We ran DFT-PBE on Hg₂ZnTe₃ (C2, #5) and found that its electron effective mass m* is 0.23 mₑ.
When SnSiO4 (P-421m) (+0.75% biaxial strain in the (001) plane) is calculated with MACE-MPA-0 (machine-learned potential), the E(ε) − E(0) is 1.160 meV per atom and the mean in-plane normal stress in the tension-positive convention is 2.388 GPa.
When behierite (BTaO₄) is calculated with SevenNet-0 (machine-learned potential), the heat of formation is -2.71 eV atom⁻¹.
When NiCuAl₂ (P4/mmm, #123) ((001) in-plane biaxial strain of +4.5%) is calculated with DFT-PBE, the perpendicular strain ε⊥ along the (001) normal is -5.252 %.
We ran PET-OMAD-S (machine-learned potential) on CdZnSSe (P3m1, #156) (+2.4% strain applied along the [0001] axis) and found that its V/N is 23.7 Å3/atom.
We ran DFT-r2SCAN on Au₃In₄Sn₂ (P3̄m1, #164) (+2.25% strain applied along the [0001] axis) and found that its V/N is 24.4 Å3/atom.
In experiments on unstrained AlN (wurtzite, P63mc), the refractive index is 2.15 (300 K, infrared). In experiments on unstrained AlN (zinc blende, F-43m), the electronic permittivity is 4.2. We ran DFT-PBE on zinc-blende AlN ((111) in-plane biaxial strain of -1%) and found that its lowest zone-center optical phonon frequency (negative if imaginary) is 645.5 cm-1, its average high-frequency dielectric constant is 4.604, its polarization-averaged long-wavelength refractive index is 2.146 and its Δn (ne − no) is 0.011.
We ran DFT-PBE on NaTlSn₂As₄ (I4̄, #82) (at p = 3 GPa) and found that its V/N is 29.0 Å3/atom.
We ran DFT-PBE on Pb3ZrTi2O9 (P4mm) and found that its heat of formation is -2.38 eV atom⁻¹.
When TiPt₃Si₄ (Pm, #6) is calculated with DFT-PBE, the V/N is 15.5 Å3/atom.
We ran MACE-MPA-0 (machine-learned potential) on MnFeAl₂Sn₂ (P4̄m2, #115) ((001) in-plane biaxial strain of -3.6%) and found that its V/N is 16.7 Å3/atom.
We ran HSE06@PBE on ordered Mg₀.₇₅Zn₀.₂₅O (Imma, #74) (remark: doubtful: the step to a band edge, which was taken from another method's bands, may not hold here) and found that its calculated band gap is 4.19 eV.
We ran DFT-PBE on ordered Ge₀.₅Si₀.₅O₂ (I4̄, #82) ((001) in-plane biaxial strain of +2.25%) and found that its E(ε) − E(0) is 1.569 meV per atom and its mean in-plane normal stress in the tension-positive convention is 0.938 GPa.
When Mo₆Al₇ (R3̄m, #166) is calculated with EAM (force field) (remark: doubtful: it relaxed to a cell whose proportions differ from the given one's by over 8%), the stiffness matrix element C44 is 60.09 GPa, the νH is 0.320, the aggregate compressional wave velocity VP is 6.531 km s⁻¹, the transverse wave speed cT in a polycrystalline solid is 3.362 km s⁻¹ and the θD from elastic constants is 442.8 K.
When Ti₂C (Fd3̄m, #227) ((110) in-plane biaxial strain of -0.8%) is calculated with PW91, the calculated band gap is 0.00 eV.
When Pb₂ZrRuO₆ (R3m, #160) is calculated with MACE-MPA-0 (machine-learned potential), the V/N is 13.9 Å3/atom.
When HfZr₂TiN₄ (Pmm2, #25) (under biaxial strain of +2% in the (001) plane, other dimensions fixed) is calculated with PET-MAD-S 1.6 (machine-learned potential), the E(ε) − E(0) is 16.91 meV per atom and the mean in-plane normal stress in the tension-positive convention is 11.49 GPa.
When ordered Ca₀.₅Sr₀.₅O₂ (I422, #97) (+1.5% strain applied along the [001] axis) is calculated with CHGNet 0.3.0 (machine-learned potential), the E(ε) − E(0) is 1.478 meV per atom and the uniaxial stress (tension positive) is 2.456 GPa.
We ran HSE06@PBE on Ga₄N₃F₃ (C2, #5) and found that its calculated minimum direct band gap is 2.356 eV.
We ran DFT-PBEsol on TiSiC2 (R3m) (+1.6% uniaxial strain along [11-20]) and found that its mean ε_trans is -0.392 %.
When ordered CdS₀.₅Se₀.₅ (R3̄m, #166) is calculated with DFT-PBEsol, the bulk elastic modulus is 78 GPa.
When Ta₂HfTiO₈ (Immm, #71) is calculated with DFT-r2SCAN, the density of electronic states g(E) within roughly 0.4 eV on either side of the Fermi level is 0.344 states/eV per atom, the spin polarisation of the electronic states near the Fermi level is 56.24 % and the maximum spin magnetic moment on a single atom is 0.797 μB.
When NiCu (P6̄m2, #187) ((0001) in-plane biaxial strain of -3%) is calculated with MEAM (force field), the V/N is 10.8 Å3/atom.
We ran SevenNet-0 (machine-learned potential) on InGaScAlS₆ (R3, #146) and found that its bulk elastic modulus is 77 GPa.